1. TiCoB [P-62m]: DFT (r2SCAN) calculated band gap 0.00 eV